Calculated properties

ωB97M-V/C-PCM//B3LYP-D4 run on cleavage of the Si–Cl bond in the Si(SiH3)3–Cl cluster model of halogen-etched silicon by OH⁻ in aqueous solution, with 3 extra water molecules treated explicitly, 1 mol L⁻¹ etchant, direct pathway involving no adduct (remark: this method missed its lab check; rough, as its top isn't a saddle) finished: effective activation Gibbs energy at 25 °C (maximum rise above the lowest preceding minimum, reactants included) = 42.9 kJ/mol, log10 of the Eyring rate constant per bond (s⁻¹) at 25 °C and 1 M etchant = 5.3
optB88-vdW//rev-vdW-DF2 run on the reaction MoO(NH)Cl2* → MoONCl2* + H* on Mo/N-terminated β-Mo2N(001) (remark: the same calculation in rev-vdW-DF2 missed its lab check) finished: Ea from the adsorbed reactant = 1.22 eV
GGA-PBEsol run on H-passivated Si(100)-2×1 surface made up of H–Si–Si–H dimers, band of the C-H stretch of CH2 bonded to C and N (the lower in wavenumber of 2 such; one mode per cell) at the reacting site after the step Si-H* + Hf(NEtMe)4 → Si-NEtMe* + HfH(NEtMe)3, A_cell = 1.2 nm² (remark: not checked against measurements; the product may have lower forms; rough, from few k-points) finished: integrated IR absorption intensity per cell, summed over both in-plane polarisations = 160 km/mol
ωB97X-D3(BJ) run on gaseous ZrF4(SMe2)⁻, doublet, in loosely held pieces, anion of: (dimethyl sulfide)tetrafluorozirconium finished: net atomic charge of zirconium in the Hirshfeld scheme = 0.65 e, least positive Hirshfeld partial charge among the fluorine atoms = -0.33 e, most positive stockholder (Hirshfeld) charge of any F atom = -0.32 e, Hirshfeld spin population on the Zr atom = 0.04, lowest integrated spin density on a single F atom (Hirshfeld partitioning) = 0.00, highest Hirshfeld spin population among the fluorine atoms = 0.01